First-principles data

compound  system  method  remark  result
Pca2_1 HfO2 (110) slab in vacuum (8 cation layers)  top and bottom surfaces each losing 1 O per 36 Å² cell and gaining 2 Cl per O lost, polar direction c  r²SCAN on r²SCAN+rVV10 geometries  not checked against measurements  surface formation energy (mean of both faces, relative to the crystal and free HCl and H2O at 0 K) 0.7 J m⁻²; total energy referenced to the monoclinic (P21/c) bulk crystal and isolated HCl and H2O at T = 0 K 250.5 meV per cation; parent bulk phase energy with the monoclinic (P21/c) bulk set to zero 61.7 meV per cation; oxygen-to-chlorine substitution energy of the bare film per O replaced by 2 Cl (reactant HCl, byproduct H2O, negative if favorable) -2.640 eV; unsigned vacuum potential jump ΔV_vac between opposite faces 0.00 eV
a free-standing (001) film of 4 cation layers cut from polar orthorhombic (Pca21) Hf0.5Zr0.5O2  polar axis c, Hf and Zr in alternate planes, 1×2 cell, with 1 × (O²⁻ added on the positive face and O²⁻ taken off on the negative face) per 53 Å² cell  one-shot HSE06 on r²SCAN+rVV10 orbitals and geometries  not checked against measurements; it may have no barrier to the lower form; only metastable  surface formation energy (mean of both faces) 1.8 J m⁻²; E_rel (reference: bulk monoclinic P21/c) 826.9 meV per cation
free-standing rock-salt (Fm-3m) MgO(110) slab with 12 cation layers  clean surface  r²SCAN on r²SCAN+rVV10 geometries  not checked against measurements  surface formation energy (mean of both faces) 2.5 J m⁻²; energy relative to the bulk rock salt (Fm-3m) phase 324.9 meV per cation; unsigned vacuum potential jump ΔV_vac between opposite faces 0.00 eV
a free-standing (-111) film of 5 cation layers cut from monoclinic (P21/c) ZrO2  with 1 × (O replaced by 2 Cl) on each face per 44 Å² cell  PBEsol on r²SCAN+rVV10 geometries  not checked against measurements  surface formation energy (mean of both faces, relative to the crystal and free HCl and H2O at 0 K) 0.4 J m⁻²; total energy referenced to the monoclinic (P21/c) bulk crystal and isolated HCl and H2O at T = 0 K 108.0 meV per cation; oxygen-to-chlorine substitution energy of the bare film per O replaced by 2 Cl (reactant HCl, byproduct H2O, negative if favorable) -1.917 eV; unsigned vacuum potential jump ΔV_vac between opposite faces 0.00 eV